DFT results

compound, system, theory, remark, result
clean (0001) surface of ruthenium, "reaction benzotriazole → C6H4N3* + H* (by C-H scission), 1.01 nm² cell", RPBE//r²SCAN+rVV10, not checked against measurements, energy change of reaction from isolated reactants to adsorbed products -0.26 eV
clean (110) surface of molybdenum, "reaction MeSO3H → O3SMe* + H* (by O-H scission; MeSO3H = methanesulfonic acid), 1.12 nm² cell", RPBE//r²SCAN+rVV10, not checked against measurements, "reaction energy with the products still adsorbed and the surface annealed, referenced to the separated reactants -2.00 eV"
amorphous SiO2 with 4.1 OH per 100 Å² of surface, "reaction AlMe3 → AlC2H6* + CH3* (AlMe3 = trimethylaluminium), 1.45 nm² cell", optB88-vdW//r²SCAN+rVV10, not checked against measurements; one patch of a glass that a learned potential made; the slab has a lower form, energy change of reaction from isolated reactants to adsorbed products -2.67 eV